DFT results

a-SiO2 surface at a coverage of 4.1 OH/nm², band of the O-H stretch of hydrogen-bonded OH bonded to Si (the 3rd highest in wavenumber of 3 such; one mode per cell) at the reacting site after the step O-H* + SiMe3(OEt) → O-SiMe2(OEt)* + CH4, lateral cell size 1.5 nm²
functional: rev-vdW-DF2
remark: such values missed their lab check in r2SCAN+rVV10; one small patch, and a learned potential made the glass; the product may have lower forms
harmonic wavenumber: 3047 cm-1

the gas-phase dissociation Ge(NH2)(dmamp) → Ge(NH2) + dmamp, dmamp: 1-dimethylamino-2-methyl-2-propoxo
functional: B2GP-PLYP-D3(BJ)//ωB97X-D3(BJ)
remark: not checked against measurements
bond dissociation energy at 0 K: 4.33 eV